{"formula": "amorphous mixed oxide of indium, gallium and zinc in the atomic proportions 2:3:1", "case": "8 non-hydroxyl O atoms (those within 4 Å of the defect) at interstitial H (charge -1; as a hydroxyl; nearest metals Zn at 2.4 Å, Zn at 2.5 Å, In at 2.6 Å, Ga at 2.9 Å and Ga at 3.3 Å)", "xc": "DFT (r2SCAN)", "remark": "not checked against measurements; a learned potential made the glass; metals trap two of the electrons, and in HSE06 such forms are almost never as stable as charge +1; includes a lasting rearrangement of the glass; without the cell's charged background, about 0.2 eV higher per unit of positive charge", "mean initial-state O 1s binding-energy shift (relative to the same atoms without the defect) [eV]": -0.18}
{"formula": "amorphous In-Ga oxide (In:Ga = 2:1)", "case": "12 O atoms (those within 4 Å of the defect) at an O vacancy (charge +2; the missing O was bonded to 3 In; nearest metals In at 2.2 Å, In at 2.3 Å, In at 2.5 Å, In at 3.4 Å and In at 3.4 Å)", "xc": "DFT (r2SCAN)", "remark": "not checked against measurements; a learned potential made the glass; without the cell's charged background, about 0.2 eV higher per unit of positive charge", "mean initial-state O 1s binding-energy shift (relative to the same atoms without the defect) [eV]": 0.29}